Relaxed structures from a DFT study of Al(CH3CH(CH2)CH3)3 adsorbed on Al/Ni-terminated NiAl(110) precovered with 2.4 Me-amd per nm²

They can include metastable forms and reference structures, such as a clean host or a free molecule. Learned potentials proposed many of the starting structures, and made any amorphous part.

A slab (Al57C28H63N8Ni56), relaxed in rev-vdW-DF2 with the first 56 atoms held:
212
Lattice="14.112 0 0 -4.704 11.6418 0 0 0 30" pbc="T T F"
Ni 0 0 6
Ni 7.056 0 6
Al 4.704 0.832 6
Al 11.76 0.832 6
Ni 2.352 1.663 6
Ni 9.408 1.663 6
Al 0 2.495 6
Al 7.056 2.495 6
Ni 4.704 3.326 6
Ni 11.76 3.326 6
Al 2.352 4.158 6
Al 9.408 4.158 6
Ni 0 4.989 6
Ni 7.056 4.989 6
Al -2.352 5.821 6
Al 4.704 5.821 6
Ni 2.352 6.652 6
Ni 9.408 6.652 6
Al 0 7.484 6
Al 7.056 7.484 6
Ni -2.352 8.316 6
Ni 4.704 8.316 6
Al 2.352 9.147 6
Al 9.408 9.147 6
Ni 0 9.979 6
Ni 7.056 9.979 6
Al -2.352 10.81 6
Al 4.704 10.81 6
Ni 3.528 0 8.037
Ni 10.584 0 8.037
Al 1.176 0.832 8.037
Al 8.232 0.832 8.037
Ni 5.88 1.663 8.037
Ni 12.936 1.663 8.037
Al 3.528 2.495 8.037
Al 10.584 2.495 8.037
Ni 1.176 3.326 8.037
Ni 8.232 3.326 8.037
Al -1.176 4.158 8.037
Al 5.88 4.158 8.037
Ni 3.528 4.989 8.037
Ni 10.584 4.989 8.037
Al 1.176 5.821 8.037
Al 8.232 5.821 8.037
Ni -1.176 6.652 8.037
Ni 5.88 6.652 8.037
Al 3.528 7.484 8.037
Al 10.584 7.484 8.037
Ni 1.176 8.316 8.037
Ni 8.232 8.316 8.037
Al -1.176 9.147 8.037
Al 5.88 9.147 8.037
Ni -3.528 9.979 8.037
Ni 3.528 9.979 8.037
Al 1.176 10.81 8.037
Al 8.232 10.81 8.037
Ni 14.107 0.004 10.034
Al 4.687 0.839 10.021
Al 11.762 0.831 10.02
Ni 9.374 1.639 10
Ni 2.345 1.683 10.038
Al 7.037 2.493 10.04
Ni 4.702 3.349 10.042
Al 2.32 4.165 10.03
Al 9.416 4.157 10.027
Al 4.691 5.821 10.04
Ni 2.358 6.661 10.039
Al 7.07 7.483 10.04
Al 2.359 9.148 10.029
Al 9.415 9.151 10.039
Ni 0.045 10.014 10.008
Ni 7.043 9.967 10.048
Al -2.345 10.835 10.046
Al 4.703 10.806 10.034
Ni 7.041 0.004 10.126
Al 0.003 2.487 10.062
Ni 11.783 3.353 10.075
Ni -0.052 4.996 10.107
Ni 7.05 4.987 10.127
Ni 9.401 6.619 10.126
Al -0.005 7.488 10.053
Ni -2.346 8.312 10.124
Ni 4.709 8.311 10.113
Al -2.352 5.845 10.155
Ni 5.824 1.659 11.903
Ni 8.229 3.306 11.89
Ni 3.504 4.986 11.919
Ni 5.872 6.66 11.882
Ni 8.218 8.335 11.942
Ni 1.224 8.361 11.929
Ni -3.53 10.017 11.943
Ni 3.526 9.977 11.893
Ni 5.879 11.618 11.913
Ni 3.562 0.083 11.978
Ni 12.906 1.615 11.963
Al 10.54 2.405 12.034
Ni 1.179 3.347 11.985
Ni 10.462 4.914 12.029
Al -1.11 9.325 12.049
Al 3.501 2.529 12.148
Al 1.183 5.854 12.119
Al 1.169 0.851 12.18
Al -1.15 4.062 12.206
Ni -1.077 6.902 12.176
Al 10.508 7.496 12.2
Al 8.242 10.797 12.16
Al 8.215 0.835 12.364
Al 5.862 4.151 12.374
Al 8.166 5.806 12.439
Al 3.544 7.485 12.41
Al 5.871 9.149 12.401
Al 1.204 10.839 12.456
N 11.838 4.819 13.589
N -2.442 7.217 13.768
C -1.662 6.08 13.935
N 7.899 0.873 14.321
N 6.112 4.166 14.34
N 5.504 9.178 14.345
H 5.161 2.303 14.417
H 8.759 2.775 14.385
H 2.86 5.654 14.409
N 7.727 5.845 14.382
N 3.973 7.426 14.355
H 0.875 8.823 14.361
N 1.741 10.712 14.368
H 6.454 11.043 14.416
H 11.079 3.069 14.466
H 8.984 7.511 14.472
H -2.988 9.12 14.472
C 11.345 4.093 14.766
C -2.333 8.287 14.772
H 3.217 0.63 14.869
H -1.312 8.684 14.879
C 6.868 5.035 15.019
H -0.047 5.146 15.006
C 4.753 8.293 15.011
C 2.507 11.601 15.01
C 8.599 1.917 15.06
C 5.347 3.163 15.082
C -0.677 6.046 15.086
C 3.302 6.374 15.117
H -0.013 6.919 15.066
C 1.265 9.543 15.102
C 6.15 10.243 15.111
H 10.45 4.58 15.195
C 8.41 6.875 15.162
H 9.587 1.568 15.411
H 1.394 2.444 15.43
H 4.362 3.54 15.414
H 12.114 4.007 15.557
H 2.079 9.029 15.638
H 7.061 9.897 15.635
H 7.704 7.548 15.68
H 4 5.804 15.751
H 2.491 6.769 15.753
H -2.665 7.899 15.753
H 0.46 9.785 15.817
H 1.012 0.065 15.905
C 3.144 0.297 15.917
H 8.03 2.28 15.93
H 9.108 6.451 15.909
H 5.471 10.696 15.851
H -1.347 10.858 15.933
H 5.891 2.779 15.959
H 11.993 1.558 16.052
H -1.187 6.028 16.068
C 1.769 0.594 16.517
H 3.933 0.807 16.498
C 1.443 2.102 16.484
C 6.778 5.103 16.528
C 4.783 8.314 16.525
C 2.578 11.608 16.521
H 8.311 0.117 16.878
H 6.679 0.802 16.915
H 2.29 2.658 16.933
H 5.843 4.678 16.906
H 6.85 6.138 16.882
H 5.802 8.486 16.899
H 4.165 9.145 16.904
H 12.786 0.301 16.96
H 7.615 4.55 16.99
H 4.399 7.39 16.966
H 2.182 10.689 16.961
C 12.341 1.31 17.075
H 10.14 2.987 17.211
H 1.868 4.872 17.336
Al -0.241 2.533 17.433
H 10.409 0.502 17.603
H 0.857 6.296 17.672
C 1.703 0.04 17.946
C 11.139 1.22 18.03
H -2.784 10.602 17.974
C 1.526 5.553 18.133
C 10.407 2.558 18.189
H -1.131 4.773 18.27
H 0.708 0.18 18.406
H 2.409 6.089 18.518
H 2.443 0.545 18.59
H 11.032 3.294 18.717
C -0.43 4.043 18.725
H 9.478 2.434 18.769
C 0.814 4.785 19.247
H 2.181 3.082 19.255
H 7.328 11.318 19.291
C 11.553 0.663 19.394
H -0.99 3.634 19.588
H 12.274 1.335 19.892
C 1.775 3.829 19.958
H 0.485 5.532 19.997
H 10.687 0.551 20.066
H 2.628 4.37 20.397
H 1.267 3.285 20.77

A slab (Al57C28H63N8Ni56), relaxed in rev-vdW-DF2 with the first 56 atoms held:
212
Lattice="14.112 0 0 -4.704 11.6418 0 0 0 30" pbc="T T F"
Ni 0 0 6
Ni 7.056 0 6
Al 4.704 0.832 6
Al 11.76 0.832 6
Ni 2.352 1.663 6
Ni 9.408 1.663 6
Al 0 2.495 6
Al 7.056 2.495 6
Ni 4.704 3.326 6
Ni 11.76 3.326 6
Al 2.352 4.158 6
Al 9.408 4.158 6
Ni 0 4.989 6
Ni 7.056 4.989 6
Al -2.352 5.821 6
Al 4.704 5.821 6
Ni 2.352 6.652 6
Ni 9.408 6.652 6
Al 0 7.484 6
Al 7.056 7.484 6
Ni -2.352 8.316 6
Ni 4.704 8.316 6
Al 2.352 9.147 6
Al 9.408 9.147 6
Ni 0 9.979 6
Ni 7.056 9.979 6
Al -2.352 10.81 6
Al 4.704 10.81 6
Ni 3.528 0 8.037
Ni 10.584 0 8.037
Al 1.176 0.832 8.037
Al 8.232 0.832 8.037
Ni 5.88 1.663 8.037
Ni 12.936 1.663 8.037
Al 3.528 2.495 8.037
Al 10.584 2.495 8.037
Ni 1.176 3.326 8.037
Ni 8.232 3.326 8.037
Al -1.176 4.158 8.037
Al 5.88 4.158 8.037
Ni 3.528 4.989 8.037
Ni 10.584 4.989 8.037
Al 1.176 5.821 8.037
Al 8.232 5.821 8.037
Ni -1.176 6.652 8.037
Ni 5.88 6.652 8.037
Al 3.528 7.484 8.037
Al 10.584 7.484 8.037
Ni 1.176 8.316 8.037
Ni 8.232 8.316 8.037
Al -1.176 9.147 8.037
Al 5.88 9.147 8.037
Ni -3.528 9.979 8.037
Ni 3.528 9.979 8.037
Al 1.176 10.81 8.037
Al 8.232 10.81 8.037
Al 4.686 0.827 10.027
Al 11.762 0.814 10.04
Ni 9.418 1.63 10.04
Ni 2.322 1.651 10.038
Al 0.012 2.514 10.026
Al 7.043 2.453 10.004
Al 2.353 4.163 9.998
Ni -0.003 5.022 10.045
Al -2.335 5.842 10.04
Ni 2.351 6.659 10.038
Ni -2.341 8.328 10.036
Al 9.424 9.165 10.036
Ni 7.065 9.975 10.004
Al -2.326 10.818 10.02
Al 4.661 10.768 10.05
Ni 0.015 0.004 10.111
Ni 4.722 3.341 10.066
Ni 11.772 3.33 10.102
Al 9.399 4.147 10.058
Al 4.729 5.816 10.115
Ni 9.407 6.67 10.135
Al 0.039 7.527 10.059
Al 7.042 7.455 10.086
Ni 4.699 8.283 10.081
Al 2.357 9.132 10.071
Ni 0.04 9.999 10.077
Ni 2.313 11.584 10.063
Ni 7.05 4.967 10.178
Ni 5.859 1.615 11.909
Ni 12.987 1.656 11.86
Ni 8.165 3.209 11.897
Ni 1.189 3.371 11.908
Ni 3.425 4.928 11.937
Ni 10.633 4.998 11.87
Ni -1.134 6.713 11.922
Ni 8.257 8.416 11.906
Ni -3.483 10.035 11.905
Ni 5.875 11.586 11.894
Ni 3.522 0.001 11.956
Al 8.206 0.758 12.099
Al 3.513 2.457 12.074
Al 3.538 7.414 12.15
Ni 1.244 8.383 12.087
Al -1.152 9.168 12.138
Al 5.885 9.187 12.066
Ni 3.443 9.889 12.091
Al 10.594 2.453 12.21
Al 1.173 5.849 12.161
Ni 5.94 6.63 12.151
Al 5.823 4.099 12.311
Al -1.16 4.152 12.276
Al 8.31 5.787 12.266
Al 10.602 7.539 12.3
Al 1.204 0.874 12.431
Al 8.292 10.861 12.5
Al 1.096 10.891 12.686
H 8.347 3.489 14.025
N 11.003 2.324 14.135
N 8.981 5.489 14.126
N 6.099 6.521 14.105
H 10.146 0.422 14.172
N 12.368 4.189 14.155
N 5.602 4.293 14.231
N 10.215 7.439 14.241
H 5.247 2.262 14.33
H 2.034 2.846 14.341
H -0.784 6.039 14.281
H 7.64 7.921 14.306
N 0.903 1.083 14.372
Al 2.326 9.178 14.437
H -3.227 9.398 14.403
H 6.008 8.561 14.492
N 8.555 11.191 14.475
H 6.555 0.466 14.73
C 6.644 7.698 14.729
H -1.235 10.004 14.705
C 11.705 3.232 14.814
C 8.65 4.231 14.793
C 5.865 5.451 14.849
H 6.754 10.208 14.786
H 4.12 0.755 14.901
C 10.308 1.273 14.857
C 9.613 6.426 14.853
C 1.209 11.216 14.867
C 5.375 3.106 15.023
C -1.232 5.289 14.953
C 0.052 0.332 15.077
C 1.6 2.157 15.083
C -3.379 8.525 15.056
H 9.312 1.603 15.208
H 1.165 5.922 15.178
H 3.52 6.52 15.206
H 0.101 8.028 15.193
H 4.594 10.329 15.178
H 9.514 3.817 15.32
C 7.658 10.454 15.351
H 7.821 4.313 15.5
H -2.028 5.803 15.514
H -2.408 8.26 15.509
C -0.111 11.636 15.545
C 1.129 8.025 15.591
H 4.465 8.628 15.591
C 3.924 9.585 15.64
H 10.874 0.897 15.714
H 2.419 1.789 15.725
H 0.908 2.757 15.7
H 6.237 2.864 15.671
H 4.47 3.175 15.651
H -0.471 4.947 15.662
H 8.105 9.517 15.724
C -1.109 10.502 15.675
H 1.755 10.675 15.666
H 6.722 7.64 15.825
H 10.043 8.822 15.861
C 1.494 6.591 15.991
H -2.094 10.882 15.988
C 2.979 6.327 16.146
H 7.336 11.035 16.226
C 11.768 3.231 16.326
H 3.157 5.273 16.423
C 5.93 5.518 16.364
C 9.606 6.381 16.366
H -0.779 9.755 16.412
H 1.085 8.63 16.522
C 0.12 0.343 16.592
H 7.806 0.362 16.719
H 12.809 3.097 16.661
H 11.445 4.203 16.726
H 6.968 5.545 16.725
H 5.437 6.418 16.743
H 8.885 7.123 16.747
H 11.146 2.458 16.785
H 5.443 4.653 16.824
H 9.312 5.402 16.755
H 10.585 6.649 16.787
C 4.844 0.576 16.947
H 3.407 6.96 16.938
H 1.04 0.81 16.952
H 13.382 0.881 17.04
H 5.599 1.372 16.956
H 9.495 10.957 16.98
C 3.716 9.93 17.137
H 9.475 0.178 17.3
C 0.79 6.199 17.301
H -0.285 6.434 17.281
H 3.914 0.981 17.384
C 3.742 11.44 17.41
H 0.909 5.126 17.537
H 2.732 9.548 17.476
H 0.496 11.42 17.622
H 5.788 9.6 17.724
H 4.751 8.174 17.962
C 4.779 9.271 18.03
H 1.231 6.77 18.136
H 8.118 0.021 18.438
H 4.643 9.543 19.091

A slab (Al57C28H63N8Ni56), relaxed in rev-vdW-DF2 with the first 56 atoms held:
212
Lattice="14.112 0 0 -4.704 11.6418 0 0 0 35" pbc="T T F"
Ni 0 0 6
Ni 7.056 0 6
Al 4.704 0.832 6
Al 11.76 0.832 6
Ni 2.352 1.663 6
Ni 9.408 1.663 6
Al 0 2.495 6
Al 7.056 2.495 6
Ni 4.704 3.326 6
Ni 11.76 3.326 6
Al 2.352 4.158 6
Al 9.408 4.158 6
Ni 0 4.989 6
Ni 7.056 4.989 6
Al -2.352 5.821 6
Al 4.704 5.821 6
Ni 2.352 6.652 6
Ni 9.408 6.652 6
Al 0 7.484 6
Al 7.056 7.484 6
Ni -2.352 8.316 6
Ni 4.704 8.316 6
Al 2.352 9.147 6
Al 9.408 9.147 6
Ni 0 9.979 6
Ni 7.056 9.979 6
Al -2.352 10.81 6
Al 4.704 10.81 6
Ni 3.528 0 8.037
Ni 10.584 0 8.037
Al 1.176 0.832 8.037
Al 8.232 0.832 8.037
Ni 5.88 1.663 8.037
Ni 12.936 1.663 8.037
Al 3.528 2.495 8.037
Al 10.584 2.495 8.037
Ni 1.176 3.326 8.037
Ni 8.232 3.326 8.037
Al -1.176 4.158 8.037
Al 5.88 4.158 8.037
Ni 3.528 4.989 8.037
Ni 10.584 4.989 8.037
Al 1.176 5.821 8.037
Al 8.232 5.821 8.037
Ni -1.176 6.652 8.037
Ni 5.88 6.652 8.037
Al 3.528 7.484 8.037
Al 10.584 7.484 8.037
Ni 1.176 8.316 8.037
Ni 8.232 8.316 8.037
Al -1.176 9.147 8.037
Al 5.88 9.147 8.037
Ni -3.528 9.979 8.037
Ni 3.528 9.979 8.037
Al 1.176 10.81 8.037
Al 8.232 10.81 8.037
Al 11.76 0.836 10.012
Ni 2.354 1.652 10.012
Ni 9.379 1.66 10.044
Ni 4.701 3.337 10.017
Ni 11.793 3.322 10.039
Al 9.41 4.15 10.046
Al 4.69 5.814 10.037
Al 11.759 5.813 10.045
Al 0.004 7.492 10.033
Al 7.053 7.481 10.049
Ni -2.364 8.308 10.024
Ni 4.718 8.319 10.026
Al 2.35 9.142 10.009
Al 9.415 9.145 10.048
Ni 0.023 10.004 10.05
Al -2.345 10.81 10.029
Al 4.702 0.836 10.058
Al 0.007 2.491 10.064
Al 7.055 2.503 10.054
Al 2.357 4.155 10.051
Ni 7.071 5.007 10.068
Ni 2.323 6.637 10.059
Ni 7.061 9.989 10.136
Al 4.702 10.811 10.055
Ni 9.395 11.618 10.052
Ni 7.046 0.005 10.168
Ni 0.01 4.986 10.168
Ni 9.411 6.634 10.152
Ni 10.61 0.043 11.899
Ni 12.908 1.606 11.931
Ni 5.866 1.691 11.935
Ni 1.223 3.315 11.939
Ni 10.611 4.955 11.933
Ni 5.855 6.642 11.925
Ni -1.182 6.667 11.894
Ni 8.238 8.315 11.897
Ni 1.197 8.351 11.919
Ni 3.496 9.935 11.892
Ni -3.506 9.981 11.931
Ni -1.192 11.637 11.949
Ni 8.233 3.342 11.965
Ni 3.517 4.983 11.971
Al 1.174 0.837 12.139
Al 10.579 2.507 12.119
Al 3.531 7.467 12.106
Al -1.168 9.147 12.102
Al 3.533 2.487 12.19
Al 5.871 4.149 12.153
Al 8.235 0.82 12.386
Al -1.155 4.144 12.394
Al 1.167 5.837 12.408
Al 8.242 5.826 12.405
Al 10.595 7.481 12.386
Al 5.866 9.158 12.36
Al 1.178 10.821 12.437
Al 8.231 10.786 12.431
N 8.094 0.591 14.345
N -0.722 4.08 14.331
N 8.319 6.277 14.336
N 10.49 7.115 14.334
N 5.956 9.453 14.321
H 12.425 2.224 14.363
N 0.801 5.843 14.353
H 6.258 5.921 14.387
H -1.556 7.431 14.389
H 1.872 7.633 14.42
H 3.881 9.202 14.377
N 8.1 10.368 14.371
N 1.325 11.142 14.387
H 10.134 1.009 14.489
H -4.047 11.081 14.508
H -0.424 10.012 14.577
C 7.019 0.149 15.011
C 0.066 4.931 15
C 9.412 6.677 14.995
C 7.037 9.852 15.001
C 9.232 1.088 15.118
C 12.783 2.98 15.081
C 7.098 6.009 15.096
C 1.487 6.878 15.125
C -2.396 7.342 15.097
C 4.738 9.13 15.068
C 0.187 10.692 15.188
C 9.289 10.668 15.169
H 9.118 2.152 15.402
H 4.753 8.101 15.474
H -0.472 11.527 15.489
H 9.721 9.761 15.628
H -0.607 2.477 15.745
H 11.913 3.313 15.68
H 7.154 5.065 15.668
H 2.343 6.48 15.701
H -2.438 8.277 15.689
H -2.163 6.504 15.774
H 6.847 6.833 15.784
H 0.804 7.409 15.813
H 4.55 9.838 15.891
H 9.415 0.493 16.027
H 9.085 11.408 15.963
H 0.504 10.137 16.087
C 6.912 0.405 16.5
C 0.151 4.817 16.505
C 9.476 6.585 16.504
C 7.073 9.727 16.51
H 5.869 0.574 16.791
H 7.495 1.284 16.794
H 0.865 4.017 16.769
H 10.091 5.713 16.789
H 8.047 9.347 16.842
H -0.817 4.55 16.947
H 9.955 7.471 16.944
H 6.296 9.057 16.889
H 0.505 5.74 16.971
H 8.492 6.455 16.96
H 6.936 10.714 16.985
H 2.578 11.184 17.082
H 6.329 6.649 18.172
H 6.675 4.979 18.686
H 5.015 5.619 18.778
C 6.076 5.875 18.916
H 8.165 7.479 19.817
H 5.799 8.447 19.922
H 2.749 11.19 19.943
H 3.97 9.9 19.977
H 8.453 5.789 20.291
C 6.35 6.398 20.331
H 4.438 11.577 20.346
H 4.447 7.448 20.392
C 7.844 6.681 20.508
C 3.643 10.826 20.474
C 5.509 7.649 20.638
H 6.069 5.598 21.042
H 8.08 7.009 21.532
H 1.314 9.822 21.617
H 2.564 8.563 21.699
C 3.341 10.586 21.956
C 2.245 9.53 22.127
Al 5.519 8.477 22.443
H 2.943 11.537 22.362
H 5.365 11 22.636
C 4.599 10.207 22.761
H 6.622 5.626 23.249
H 2.01 9.366 23.19
H 4.189 6.185 23.303
H 4.357 10.227 23.84
H 7.555 7.847 23.897
C 6.468 7.656 23.976
C 6.221 6.145 24.14
C 4.719 5.85 24.214
H 4.515 4.774 24.328
H 6.151 8.171 24.904
H 4.265 6.372 25.073
H 8.023 5.755 25.307
C 6.939 5.576 25.367
H 6.777 4.491 25.468
H 6.57 6.06 26.286
